crystal; case; method; remark; ¹⁷O quadrupole coupling C_Q (eQV_zz/h) [MHz]; quadrupole asymmetry parameter η
low-density amorphous InGaZnO₄ (4.75 g/cm³); "O atom (neighbours Ga at 1.92 Å (which has 4 O), In at 2.19 Å (5 O), In at 2.23 Å (5 O), Zn at 2.23 Å (4 O); 3.85 Å from the defect) at an O vacancy (charge 0; the missing O was bonded to 2 Ga and 1 Zn; nearest metals Ga at 2.1 Å, Ga at 2.4 Å, Zn at 2.6 Å, In at 3.6 Å and In at 3.6 Å)"; HSE06 on r²SCAN geometries; "such values missed their lab check; a learned potential made the glass"; 4.11; 0.46